Within CCSD(T)//PBE0-D3(BJ), the gas-phase reaction GeMe3(NEtMe) → GeHMe3 + MeN=CHMe (remark: not checked against measurements) is found to have a reaction enthalpy at 298 K of 84.0 kJ/mol.

the gas-phase reaction Cu(dmap) + H2O → Cu(OH) + Hdmap (dmap: 1-dimethylamino-2-propoxo) was studied in CCSD(T)//PBE0-D3(BJ) (remark: not checked against measurements; a large T1 diagnostic), where its reaction enthalpy at 298 K equals 74.3 kJ/mol.

the gas-phase reaction As(NiPr2)3 → AsH(NiPr2)2 + iPrN=CMe2 was studied in ωB97M(2)//PBE0-D3(BJ) (remark: not checked against measurements), where its reaction enthalpy at 298 K equals 55.6 kJ/mol.

the gas-phase reaction AlH2(dmap) → AlH(CH3N(CH3)CH2CH(CH2)O) + H2 (dmap: 1-dimethylamino-2-propoxide) was studied in PBE0-D3(BJ) (remark: not checked against measurements), where its reaction enthalpy at 298 K equals 134.5 kJ/mol and its reaction entropy at 298 K and 1 bar equals 104 J/(mol K).